Calculated properties

1. a-HfO2 (6.7 OH/nm²), reaction O-H* + Hf(NMe2)4 → O-Hf(NMe2)3* + HNMe2 (Hf(NMe2)4 = tetrakis(dimethylamido)hafnium) at a full inhibitor layer of p-toluidine (bound by toluidine + OH* → C7H8N* + H2O; 4.2 per nm²), less one molecule per cell,, supercell area of 1.19 nm²: optB88-vdW//r2SCAN+rVV10 (remark: not checked against measurements; from a constrained structure, not a true saddle; one patch of a glass that a learned potential made) apparent activation energy relative to the separated reactants 1.77 eV, activation barrier relative to the adsorbed state 2.94 eV, change in transition-state energy due to the inhibitor (inhibited − uninhibited, most favorable site on each) 3.78 eV
2. bare W(110) surface, reaction [C4H9S]* + Mo(MeCp)(CO)2(NO) → MeCp* + [C4H9S]Mo(CO)2(NO) (Mo(MeCp)(CO)2(NO) = dicarbonyl(methylcyclopentadienyl)(nitrosyl)molybdenum) at a full inhibitor layer of butanethiol (bound by BuSH → C4H9S* + ½ H2; 6.1 per nm²), supercell area of 1.48 nm²: optB88-vdW//r2SCAN+rVV10 (remark: not checked against measurements; a structure isn't fully relaxed; an inhibitor lifts off the surface, over an unknown barrier; includes a rearrangement of the surface; other bonds change too; the top may be a constrained point on the way into the layer) apparent activation energy relative to the separated reactants 4.78 eV